Computed values

Compound & Case & Method & Remark & Static permittivity perpendicular to c (at fixed strain) & Static permittivity along c (at fixed strain) \\
\hline
La-doped wurtzite Ga$_{0.75}$Sc$_{0.25}$N with La on 16.7% of cation sites & zero pressure, one Ga$_{28}$Sc$_{12}$La$_8$N$_{48}$ SQS & DFT (PBEsol) & not checked against measurements & 14.58 & 18.08 \\
Er-doped wurtzite AlN with Er on 41.7% of cation sites & zero pressure, one Al$_{28}$Er$_{20}$N$_{48}$ SQS & r2SCAN meta-GGA & - & 10.34 & 13.24 \\
wz-Al$_{0.83}$Sc$_{0.17}$N with O impurities on 6.25% of anion lattice sites, compensated by vacancies on 2.08% of cation lattice sites & zero pressure, one Al$_{39}$Sc$_8$N$_{45}$O$_3$ SQS & r2SCAN meta-GGA & - & 8.44 & 12.16 \\
wurtzite AlN with Be on 25% of the cation sites and Ti on 25% of the cation sites & stress-free, one quasi-random Al24Be12Ti12N48 cell & HSE06 hybrid DFT & functionals disagree widely & 11.26 & 19.02 \\
B-doped wurtzite GaN with B on 20.8% of cation sites & zero pressure, one Ga$_{38}$B$_{10}$N$_{48}$ SQS & HSE06 hybrid DFT & not checked against measurements & 9.55 & 11.31 \\
wurtzite-phase Al$_{0.67}$Sc$_{0.33}$N in which phosphorus occupies 4.17% of the anion positions & zero pressure, one Al$_{32}$Sc$_{16}$P$_2$N$_{46}$ SQS & DFT (PBEsol) & - & 10.49 & 13.84 \\
wz-AlN:Mg,Zr with 8.33% Mg and 8.33% Zr as percentages of all cation sites & film orientation (0001), 0% biaxial strain, Al$_{40}$Mg$_4$Zr$_4$N$_{48}$ simulation cell, one quasi-random structure & r²SCAN+rVV10 & not checked against measurements & 8.60 & 11.14 \\
wz-Al$_{0.75}$Sc$_{0.25}$N:Zn,Si with 8.33% Zn and 8.33% Si as percentages of all cation sites & zero pressure, one Al$_{28}$Sc$_{12}$Si$_4$Zn$_4$N$_{48}$ SQS & r2SCAN meta-GGA & - & 9.57 & 12.75 \\
La-doped wurtzite GaN with La on 8.33% of cation sites & film orientation (0001), +3% biaxial strain, Ga$_{44}$La$_4$N$_{48}$ simulation cell, one quasi-random structure & r2SCAN meta-GGA & not checked against measurements & 12.44 & 12.89 \\
B-doped wurtzite Al$_{0.67}$Sc$_{0.33}$N with B on 8.33% of cation sites & zero pressure, one Al$_{28}$Sc$_{16}$B$_4$N$_{48}$ SQS & r²SCAN+rVV10 & - & 10.11 & 16.86 \\
wurtzite AlN with In on 33.3% of the cation sites & stress-free, one quasi-random Al32In16N48 cell & HSE06 hybrid DFT & - & 8.90 & 10.23 \\
wz-GaN:Be,Ti with 8.33% Be and 8.33% Ti as percentages of all cation sites & zero pressure, one Ga$_{40}$Be$_4$Ti$_4$N$_{48}$ SQS & DFT-LDA & not checked against measurements & 10.65 & 12.50 \\
wz-Al$_{0.75}$Sc$_{0.25}$N:Ca,Hf with 2.08% Ca and 2.08% Hf as percentages of all cation sites & zero pressure, one Al$_{34}$Sc$_{12}$HfCaN$_{48}$ SQS & r²SCAN+rVV10 & - & 9.27 & 12.33 \\
Y-doped wurtzite GaN with Y on 50% of cation sites & zero pressure, one Ga$_{24}$Y$_{24}$N$_{48}$ SQS & r2SCAN meta-GGA & not checked against measurements & 13.50 & 17.89 \\
wz-AlN:Ca,Ta with 4.17% Ca and 2.08% Ta as percentages of all cation sites & zero pressure, one Al$_{45}$Ca$_2$TaN$_{48}$ SQS & r2SCAN meta-GGA & - & 8.18 & 9.83 \\
wurtzite polymorph of GaN & (0001) film, ε$_{xx}$ = ε$_{yy}$ = 0% & DFT-LDA & not checked against measurements & 9.71 & 10.70 \\